Task: estimate the optB88-vdW//rev-vdW-DF2 result for the reaction Co(EtCp)2(g) + 5 HCHO(g) → Co(s) + 2 cyclo[C(CHCH3)CHCHCHCH](g) + 5 CO(g) + 6 H2(g) (remark: this method missed its lab check, putting depositions too far uphill).
Answer: electronic reaction energy ΔE$_r$ 3.78 eV, reaction free energy at 200 °C with each gas at 1 bar -1.82 eV, reaction free energy at 300 °C with each gas at 1 bar -2.75 eV and reaction free energy at 400 °C with each gas at 1 bar -3.69 eV